Calculated properties

Crystal  Space group  Theory  Average volume per atom [Å³/atom]
As1 Ir1 Te1  P213  r2SCAN  19.9